First-principles data

[r2SCAN] SrYF5 (space group P4/mmm): number of 4d electrons per yttrium atom in filled states = 0.9, centroid of the occupied Y 4d PDOS (E_VBM = 0) = -3.37 eV, number of 2p electrons per fluorine atom in filled states = 5.7, centroid of the occupied F 2p PDOS (E_VBM = 0) = -2.18 eV
[r2SCAN] monoclinic Al4Hf3Ti2 (space group #12): stiffness matrix element C44 = 75.2 GPa, stiffness matrix element C55 = 90.9 GPa, stiffness matrix element C66 = 105 GPa, stiffness matrix element C15 = -8.9 GPa, stiffness matrix element C25 = -1.2 GPa, stiffness matrix element C35 = -10.5 GPa
[r2SCAN] Ba2MgAl (space group Imm2): mean atomic volume = 37.3 Å3/atom
[r²SCAN+U] orthorhombic CeNaO6Ti2 (space group #31): average atomic basin volume of sodium from Bader analysis = 8.0 Å³, average atomic basin volume of cerium from Bader analysis = 16.5 Å³, average atomic basin volume of titanium from Bader analysis = 6.7 Å³, average atomic basin volume of oxygen from Bader analysis = 12.7 Å³